Calculated properties

| compound | system | theory | remark | transition level above valence band of amorphous Y2O3 (+2/+1) [eV] | transition level above valence band of amorphous Y2O3 (+1/0) [eV] |
|---|---|---|---|---|---|
| O vacancy in the vicinity of the a-SiO2/a-Y2O3 interface | 1.3 Å from interface 1 in a-SiO2, coordinated by 2 Si and 1 Y | TASK | one site in one model; a metastable level in HSE06; includes a wider rearrangement of the stack; not converged with the cell's size; the same calculation in HSE06 missed its lab check | 2.19 | 0.69 |